First-principles data

the gas-phase dissociative ionization e⁻ + NiCpH → NiCp + H⁺ + 2 e⁻
functional: r2SCAN-D4//ωB97X-D3(BJ)
remark: not checked against measurements
thermodynamic threshold energy at 0 K: 16.74 eV

CuCl⁺ + OH⁻ channel in the electron-impact ion-pair dissociation of gas-phase CuCl(OH)
functional: CCSD(T)//ωB97X-D3(BJ)
remark: not checked against measurements
thermodynamic threshold energy at 0 K: 10.84 eV

the gas-phase dissociative ionization e⁻ + SeO3 → SeO2⁺ + O + 2 e⁻
functional: PBE0-D3(BJ)//ωB97X-D3(BJ)
remark: not checked against measurements
thermodynamic threshold energy at 0 K: 13.57 eV

the gas-phase ion-pair formation e⁻ + Co(CO)2(NO)(NCMe) → Co(CO)2(NCMe)⁺ + NO⁻ + e⁻, NCMe: acetonitrile
functional: PBE0-D3(BJ)//ωB97X-D3(BJ)
remark: not checked against measurements
thermodynamic threshold energy at 0 K: 7.40 eV

gas-phase dissociative ionization e⁻ + EtC≡CEt → CH3CH2CC + C2H5⁺ + 2 e⁻, parent molecule: 3-hexyne
functional: r2SCAN-D4//ωB97X-D3(BJ)
thermodynamic threshold energy at 0 K: 13.30 eV

gas-phase electron-impact reaction e + C5F10O → CF3C(O)C(CF3)2⁺ + F + 2e with the cation as loosely bound fragments, parent molecule: perfluoro(3-methyl-2-butanone)
functional: B2GP-PLYP-D3(BJ)//ωB97X-D3(BJ)
remark: this method's mean absolute error is over its lab check's limit
thermodynamic threshold energy at 0 K: 11.97 eV

the gas-phase ion-pair formation e⁻ + GaH3(PMe3) → GaH2(PMe3)⁺ + H⁻ + e⁻
functional: CCSD(T)//ωB97X-D3(BJ)
remark: not checked against measurements
thermodynamic threshold energy at 0 K: 8.01 eV

gas-phase dissociative ionization e⁻ + Rh(EtCp)(CO)2 → Rh(EtCp)(CO)⁺ + CO + 2 e⁻
functional: PBE0-D3(BJ)//ωB97X-D3(BJ)
remark: not checked against measurements
thermodynamic threshold energy at 0 K: 8.96 eV

gas-phase dissociative ionization e⁻ + RhMe → Rh + CH3⁺ + 2 e⁻
functional: B2GP-PLYP-D3(BJ)//ωB97X-D3(BJ)
remark: not checked against measurements; a ground state's spin is unsure; an atom's spin-orbit lowering may be too small
thermodynamic threshold energy at 0 K: 12.10 eV

gas-phase ion-pair formation e⁻ + Al(iBu)2 → Al(iBu)⁺ + iBu⁻ + e⁻
functional: ωB97M-V//ωB97X-D3(BJ)
remark: not checked against measurements
thermodynamic threshold energy at 0 K: 8.77 eV

gas-phase dissociative electron attachment e⁻ + InF3(NCMe) → InF2(NCMe) + F⁻, NCMe: acetonitrile
functional: r2SCAN-D4//ωB97X-D3(BJ)
remark: not checked against measurements
thermodynamic threshold energy at 0 K: 1.39 eV

ion-pair production of [GeH3]⁺ and [GeH3]⁻ from Ge2H6 by electron impact in the gas phase
functional: PBE0-D3(BJ)//ωB97X-D3(BJ)
remark: not checked against measurements
thermodynamic threshold energy at 0 K: 9.37 eV